Computed values

Formula & System & Method & Remark & Entropy change of the reaction at 298 K and 1 bar [J/(mol K)] & ΔZPE of reaction [kJ mol⁻¹] \\
\hline
gas-phase conversion of ZrF$_4$ to Zr(NH$_2$NH)F$_3$ via protonolysis by N$_2$H$_4$ with release of HF & - & ωB97X-D3(BJ) & - & -7.9 & -7.8 \\
gas-phase reaction HF + SiH3OSiOSiH3 → SiHF(OSiH3)2 & second reactant: a molecular model of a twofold Si, which is a silylene; surface modeled: silica & ωB97X-D3(BJ) & - & -140.5 & 9.6 \\
the gas-phase reaction CH3C(O)OH + Si(OH)3(Si(OH)3) → SiH(OH)3 + Si(OH)3(OC(O)(CH3)) & second reactant: a molecular model of an oxygen vacancy, which is an Si-Si bond; surface modeled: silica & ωB97X-D3(BJ) & - & 6.7 & -5.0 \\
gas-phase reaction HfCl4 + Si(NH2)(OSiH3)3 → Hf(NH2)Cl3 + SiCl(OSiH3)3 & second reactant: a molecular model of an amino group on oxide; surface modeled: silicon oxynitride & ωB97X-D3(BJ) & the pair has a much lower bound form, so the molecule may stay on the site instead & 47.9 & -4.3 \\
metathesis reaction ScCl$_3$(g) + SiH$_3$N(CH$_3$)$_2$(g) → Sc(N(CH$_3$)$_2$)Cl$_2$(g) + SiH$_3$Cl(g) & - & ωB97X-D3(BJ) & - & -7.4 & -1.5 \\
gas-phase abstraction from BCl$_3$ by SiCl$_3$ to form BCl$_2$ and SiCl$_4$ & - & ωB97X-D3(BJ) & - & -7.8 & -2.3 \\
vapor-phase conversion of Ir(acac)(CO)$_2$ into IrH(CH$_3$O)(acac)(CO)$_2$ by oxidative addition of CH$_3$OH & acac: acetylacetonate & ωB97X-D3(BJ) & - & -165.1 & -0.2 \\
gas-phase oxygen transfer Rh(acac)(CO) + N2O → RhO(acac)(CO) + N2 & acac: acetylacetonate & ωB97X-D3(BJ) & - & 8.3 & -9.4 \\
the gas-phase abstraction SnCl4 + CH3 → SnCl3 + CH3Cl & - & ωB97X-D3(BJ) & - & 23.1 & 17.4 \\
exchange reaction HfCl$_4$(g) + Zn(C$_2$H$_5$)$_2$(g) → Hf(C$_2$H$_5$)Cl$_3$(g) + Zn(C$_2$H$_5$)Cl(g) & - & ωB97X-D3(BJ) & - & 17.5 & -1.3 \\
gas-phase reaction Ru(chd)(CO)2 + SiH3NHSiH3 → RuH(N(SiH3)2)(chd)(CO)2 & second reactant: a molecular model of an imide bridge; surface modeled: silicon nitride; chd: 1,3-cyclohexadiene & ωB97X-D3(BJ) & the new group bends back onto the metal, which a surface may not allow; a species has a lower, rearranged form & -197.2 & 0.2 \\
the gas-phase protolysis AlH(CH3)2 + HCOOH → Al(HCOO)(CH3)2 + H2 & - & ωB97X-D3(BJ) & - & -65.5 & -12.6 \\
the gas-phase abstraction WOCl4 + SiH3 → WOCl3 + SiH3Cl & - & ωB97X-D3(BJ) & - & 30.4 & 7.7 \\
gas-phase protolysis NiCp2 + HCOOH → Ni(HCOO)Cp + CpH & - & ωB97X-D3(BJ) & - & 34.2 & -2.6 \\
gas-phase oxidative addition Rh(EtCp) + NH3 → RhH(EtCp)(NH2) & - & ωB97X-D3(BJ) & - & -169.9 & 4.8 \\
the gas-phase reaction Zr(N(CH3)2)4 + cyclo[OSiH2OSiH2] → Zr(OSiH2OSiH2N(CH3)2)(N(CH3)2)3 & second reactant: a molecular model of a siloxane ring of two Si; surface modeled: silica & ωB97X-D3(BJ) & the new group bends back onto the metal, which a surface may not allow & -189.3 & 11.3 \\